DFT results

compound	space group	case	functional	remark	result
KCu3Te2	C2/m	element: Cu, temperature: 600, vacancies: 0	PET-MAD corrected by r2SCAN+rVV10, by classical dynamics	an upper limit	log Cu tracer diffusivity (or upper bound) in the defect-free crystal at 600 K -7.65 log₁₀ of cm²/s; log₁₀ Cu-ion conductivity (or upper bound) of the defect-free crystal at 600 K from MD with a DFT-corrected potential -2.65 S/cm
orthorhombic Cu5 K2 Te5	Cmcm	element: Cu, temperature: 600, vacancies: 0	PET-MAD corrected by r2SCAN+rVV10, by classical dynamics	an upper limit	log Cu tracer diffusivity (or upper bound) in the defect-free crystal at 600 K -8.14 log₁₀ of cm²/s
Ba2Cu7Se6	Amm2	element: Cu, temperature: 600, vacancies: 0	PET-MAD corrected by r2SCAN, by classical dynamics	-	log Cu tracer diffusivity (or upper bound) in the defect-free crystal at 600 K -5.84 log₁₀ of cm²/s; activation energy of copper self-diffusion in the defect-free crystal from molecular dynamics with a DFT-corrected interatomic potential 0.32 eV
tetragonal As1 Cu1 Ga2 S2	I4̄m2	-	PET-MAD corrected by r2SCAN, by classical dynamics	an upper limit	log Cu tracer diffusivity (or upper bound) in the defect-free crystal at 600 K -8.19 log₁₀ of cm²/s; log₁₀ Cu-ion conductivity (or upper bound) of the defect-free crystal at 600 K from MD with a DFT-corrected potential -3.79 S/cm
triclinic Bi1 Cu3 Se4 Tl2	P1̄	element: Cu, temperature: 600, vacancies: 0	PET-MAD corrected by r2SCAN+rVV10, by classical dynamics	-	log Cu tracer diffusivity (or upper bound) in the defect-free crystal at 600 K -5.07 log₁₀ of cm²/s; log₁₀ Cu-ion conductivity (or upper bound) of the defect-free crystal at 600 K from MD with a DFT-corrected potential -0.19 S/cm; activation energy of copper self-diffusion in the defect-free crystal from molecular dynamics with a DFT-corrected interatomic potential 0.13 eV